We ran r2SCAN on NbZrPb2O6 [P4/mmm] (at 8 GPa) and found that its density of states N(E) averaged over approximately EF ± 0.2 eV is 0.422 states/eV per atom.
When HfVPtSe6 [P3m1] (+2% biaxial strain in the (11-20) plane) is calculated with PBE+D3(BJ), the density of states N(E) averaged over approximately EF ± 0.2 eV is 0.321 states/eV per atom, the spin polarisation in the vicinity of the Fermi level is 65.51 %, the largest atomic spin magnetic moment is 1.367 μB, the energy relative to the unstrained structure is 4.009 meV/atom and the mean in-plane stress (negative in compression) is 1.651 GPa.
When Ti4ZrN5 [Immm] is calculated with PBEsol, the density of states N(E) averaged over approximately EF ± 0.2 eV is 0.393 states/eV per atom.
When RuCoSi4 [R-3m] (at 7.5 GPa) is calculated with r2SCAN, the density of states N(E) averaged over approximately EF ± 0.2 eV is 0.321 states/eV per atom.
We ran LDA on Ga2NP [P-3m1] (on the lattice of Al2NP) and found that its density of states N(E) averaged over approximately EF ± 0.2 eV is 0.278 states/eV per atom and its Fermi velocity averaged over the Fermi surface is 10.73 10⁵ m/s.
When PtTiSi2 [Pmn21] (on the lattice of HfPtSi2) is calculated with rVV10, the density of states N(E) averaged over approximately EF ± 0.2 eV is 0.489 states/eV per atom.
We ran PBEsol on VGaC2 [P3m1] (+3.6% biaxial strain in the (0001) plane, other dimensions held) and found that its density of states N(E) averaged over approximately EF ± 0.2 eV is 0.314 states/eV per atom, its energy relative to the unstrained structure is 40.28 meV/atom and its mean in-plane stress (negative in compression) is 14.64 GPa.
When In2O [Pn-3m] is calculated with LDA, the density of states N(E) averaged over approximately EF ± 0.2 eV is 0.576 states/eV per atom.
When Al5Ru [Amm2] is calculated with AM05, the density of states N(E) averaged over approximately EF ± 0.2 eV is 0.377 states/eV per atom.
When TiTaSiGe [Pmmm] (+1% biaxial strain in the (001) plane) is calculated with PBEsol, the density of states N(E) averaged over approximately EF ± 0.2 eV is 0.475 states/eV per atom, the energy relative to the unstrained structure is 1.774 meV/atom and the mean in-plane stress (negative in compression) is 1.893 GPa.
When B11 AgTi [P4/nmm] (-1.5% uniaxial strain along [100]) is calculated with PBE, the density of states N(E) averaged over approximately EF ± 0.2 eV is 0.498 states/eV per atom and the Fermi velocity averaged over the Fermi surface is 3.675 10⁵ m/s.
We ran PBE on ReWO6 [P4/mmm] and found that its density of states N(E) averaged over approximately EF ± 0.2 eV is 0.171 states/eV per atom.
We ran PBEsol on Fe [Im-3m] (+1.6% biaxial strain in the (001) plane) and found that its density of states N(E) averaged over approximately EF ± 0.2 eV is 0.936 states/eV per atom, its Fermi velocity averaged over the Fermi surface is 4.265 10⁵ m/s, its spin polarisation in the vicinity of the Fermi level is 42.18 % and its largest atomic spin magnetic moment is 2.088 μB. In the lab, unstrained Fe (bcc, Im-3m) shows an ordered moment of 2.22 μB (for Fe, polarised neutron diffraction).
We ran PBE on rock-salt LaSe [Fm-3m] and found that its density of states N(E) averaged over approximately EF ± 0.2 eV is 0.638 states/eV per atom and its Fermi velocity averaged over the Fermi surface is 6.463 10⁵ m/s.
We ran LAK on MnGeN2 [P3m1] (remark: not the ground state) and found that its density of states N(E) averaged over approximately EF ± 0.2 eV is 0.343 states/eV per atom, its Fermi velocity averaged over the Fermi surface is 2.813 10⁵ m/s, its spin polarisation in the vicinity of the Fermi level is -34.33 % and its largest atomic spin magnetic moment is 4.032 μB. Measurements on MnGeN2 (phase not stated) find an ordered moment of 4.8 μB (for Mn, 4.2 K).
When In2HN [R3m] (on the lattice of Li2HN) is calculated with PBE+D3(BJ), the density of states N(E) averaged over approximately EF ± 0.2 eV is 0.166 states/eV per atom and the Fermi velocity averaged over the Fermi surface is 3.605 10⁵ m/s.